Computed values

At the r2SCAN+rVV10 with HSE06 band edges level, a missing C atom (v_C) in C₁₁H₁₆Cl₃N₅Pd (space group P-1, #2) (on the 2i (0.05, 0.22, 0.07) site) (remark: further charges may be stable) shows an E(-1/-2) - E_VBM of 3.53 eV and an E_CBM - E(-1/-2) of 0.33 eV.

At the hybrid DFT (HSE06) level, the PtFeSbO₆ (10-10) surface (space group P-31c, #163) (terminated by PtO₂ (out of PtSbO₄), with SbO₂ (out of PtSbO₄) and Fe₂O₄ beneath, from the bulk band edges) shows a CBM depth below vacuum of 4.4 eV.

At the PBE0 level, F on O's site next to S on O's site in monoclinic HfO2 (space group P21/c) (remark: F_O–S_O(+5) may not be converged; a level of F_O–S_O may be missing) shows an E_bind for F_O (q = +1) + S_O (q = +4) -> (F_O–S_O) (q = +5) (energy released on pairing) of -0.59 eV.

According to DFT (r2SCAN), the InDy₃S₆ (110) surface (space group Pnnm, #58) (terminated by In₂S₃ (out of In₂S₄), with S beneath, from the bulk band edges) (remark: 4f levels left out) has an ionization energy of 6.5 eV.

At the DFT (r2SCAN) level, the (111) surface of Ca7NbSi2N9 (space group P21/m) (ending in N over 5 Ca, from the bulk band edges) shows an ionization energy of 3.2 eV.

At the r2SCAN with HSE06 band edges level, a missing Nb atom (v_Nb) in NbSr₂N₃ (space group C2/c, #15) (at the chemical potential limit most favorable to the defect) shows a ΔHf (EF = E_VBM + Eg/2) of 3.37 eV.

At the r2SCAN+rVV10 with HSE06 band edges level, a Pr atom occupying a Cu lattice site in CuTiPSe5 (space group P-1, No. 2) (site 2i at 0.04 0.35 0.37, in the growth that favours it most) (remark: further charges may be stable) shows a ΔHf (EF = E_VBM + Eg/2) of 1.43 eV.

According to r2SCAN with HSE06 band edges, F at the O position (F_O) in TaTbO₄ (space group C2/c, #15) (8f (0.16, 0.29, 0.66)) has a zero-phonon line energy E_ZPL for capture of a hole by the defect with charge 0 of 4.38 eV, a structural relaxation energy after a defect of charge 0 captures a hole of 1.03 eV, a mean phonon energy ħω for hole capture at q = 0 of 74 meV, a lower limit on the Huang–Rhys factor for hole capture by a center of charge 0 of 13.9, a classical barrier height Eb for nonradiative h⁺ capture at q = 0 of 2.75 eV and a free-to-bound emission peak (radiative hole capture, initial q = 0) of 3.36 eV.

At the r2SCAN with HSE06 band edges level, interstitial Ti in TiGe2O6 (space group C2/c) (in the growth that favours it most) (remark: further charges may be stable) shows a defect formation energy at the valence band maximum (q = +4) of -10.07 eV, a defect formation energy at the valence band maximum (q = +3) of -7.97 eV and a defect formation energy at the valence band maximum (q = +2) of -4.25 eV.

At the hybrid DFT (HSE06) level, N at the O position (N_O) in cassiterite (SnO₂) (remark: further charges may be stable) shows an E(0/-1) - E_VBM of 2.50 eV and an E_CBM - E(0/-1) of 0.34 eV.

At the r2SCAN with HSE06 band edges level, antisite Sb on the Cu sublattice (Sb_Cu) in Cu₂AgSbS₄ (space group I-42m, #121) (at the chemical potential limit most favorable to the defect) (remark: further charges may be stable) shows a ΔHf (EF = E_VBM + Eg/2) of 2.15 eV.

At the DFT (r2SCAN) level, AlGaZnO₄ (space group Imma, #74) shows a heat of formation of -2.4 eV atom⁻¹.